formula; system; method; remark; result
α-cristobalite SiO2(101) with 4.9 single silanols per nm²; reaction O-H* + Si3H8 → O-SiH2(SiH3)* + SiH4 (first ligand exchange), 1.63 nm² cell; r2SCAN+rVV10; -; "TS bond length of the new H-Si bond 2.29 angstrom; TS bond length of the new Si-O bond 1.85 angstrom; TS bond length of the scissile O-H bond 1.01 angstrom; Si-Si distance at the transition state (a bond that the reaction breaks) 2.76 Å; TS imaginary frequency (lower bound) 202 cm⁻¹"
otherwise clean Si(001)-2×1, strained by +1.5% in its plane; "reaction SiH2Cl* → SiHCl* + H* (decomposition of an adsorbed fragment; the group's H moves to a surface Si atom that is two bonds from its site) at the two atoms of one dimer (Si-SiH2Cl and Si-Cl), 2.44 nm² cell"; r2SCAN+rVV10; "a bare dimer is flat rather than buckled in some state; on this stretched face a flat dimer may be lower; the reference surface relaxed to a lower form"; "transition-state interatomic distance of the H–Si bond made in the reaction 1.62 angstrom; TS bond length of the Si–H bond that is cleaved 2.00 angstrom; lower bound on the TS imaginary frequency 755 cm⁻¹"